Simulation summary

Cd4S3Se (space group #156), external pressure of 3 GPa by PBEsol -> cell length a 4.109 Å, unit-cell parameter c 13.42 Å, calculated density 5.287 g/cm3, mean nearest-neighbour distance 2.503 Å, avg. NN distance at the Cd site (4 neighbors) 2.517 Å
K4MoPtF12 (space group #166) by PBE (remark: doubtful) -> cell length a 6.007 Å, unit-cell parameter c 30.06 Å
InGa3Se2S2 (space group #156), external pressure of 3 GPa by PBE+D3(BJ) -> cell length a 3.689 Å, unit-cell parameter c 15.30 Å, calculated density 5.030 g/cm3, mean nearest-neighbour distance 2.435 Å, minimum first-shell coordination distance d_min of Se 2.445 Å, largest Se–ligand distance in the first coordination shell 2.448 Å
niobium arsenide (space group #109), [001] axis strained uniaxially by +3.6% by PBEsol -> cell length a 3.405 Å, unit-cell parameter c 12.01 Å, calculated density 8.008 g/cm3, mean nearest-neighbour distance 2.610 Å, minimum first-shell coordination distance d_min of As 2.610 Å, largest As–ligand distance in the first coordination shell 2.622 Å; vs experiment: unstrained NbAs (NbAs type, I41md): a = 3.452, c = 11.68 Å; unstrained NbAs (tetragonal, I41md): density = 7.93 g/cm³
Pb6S3SeTe2 (space group #10), biaxially strained by -1.5% in the (001) plane by PBE -> cell length a 7.530 Å, b lattice parameter 4.346 Å, unit-cell parameter c 10.97 Å, calculated density 7.740 g/cm3, mean nearest-neighbour distance 3.055 Å, minimum first-shell coordination distance d_min of S 2.969 Å
L10 TiRh, biaxially strained by +1.2% in the (001) plane by r2SCAN -> cell length a 2.976 Å, unit-cell parameter c 3.357 Å, calculated density 8.419 g/cm3, mean nearest-neighbour distance 2.692 Å, minimum first-shell coordination distance d_min of Rh 2.692 Å, largest Rh–ligand distance in the first coordination shell 2.976 Å; vs experiment: unstrained TiRh (CuAu type, P4/mmm): a = 4.173 Å; unstrained TiRh (phase not stated): density = 8.31 g/cm³
Ti3W3Ru7 (space group #160) by PBEsol -> cell length a 5.015 Å, unit-cell parameter c 26.45 Å, calculated density 12.13 g/cm3, mean nearest-neighbour distance 2.573 Å, minimum first-shell coordination distance d_min of W 2.679 Å, largest W–ligand distance in the first coordination shell 3.171 Å
LaFeO3 (space group R-3c), started as R-3c by PBEsol -> cell length a 5.446 Å, unit-cell parameter c 13.12 Å, calculated density 7.177 g/cm3, mean nearest-neighbour distance 2.038 Å, closest interatomic contact involving iron 1.933 Å; vs experiment: LaFeO3 (perovskite, Pnma): density = 6.631 g/cm³ (from unit-cell volume)
Hf3ZrO8 (space group #1), biaxially strained by -1.5% in the (001) plane by r2SCAN -> cell length a 4.949 Å, b lattice parameter 4.978 Å, unit-cell parameter c 5.291 Å, calculated density 9.613 g/cm3, mean nearest-neighbour distance 2.044 Å, minimum first-shell coordination distance d_min of Hf 2.008 Å
In2Ga2NAs3 (space group Pm) by PBEsol -> cell length a 6.533 Å, b lattice parameter 3.869 Å, unit-cell parameter c 6.900 Å, calculated density 5.788 g/cm3, mean nearest-neighbour distance 2.292 Å, conventional unit-cell parameter β 91.09 °
GaAlN2 (space group #31), [100] axis strained uniaxially by +2.4% by PBE -> cell length a 3.248 Å, b lattice parameter 5.454 Å, unit-cell parameter c 5.115 Å, calculated density 4.571 g/cm3, mean nearest-neighbour distance 1.922 Å, minimum first-shell coordination distance d_min of Al 1.898 Å
pyrochlore lanthanum hafnate by r2SCAN -> cell length a 10.74 Å, calculated density 7.999 g/cm3, mean nearest-neighbour distance 2.149 Å; vs experiment: a = 10.753 Å (pyrochlore, powder, calcined at 1200 °C, synchrotron XRD), density = 7.84 g/cm³ (pyrochlore)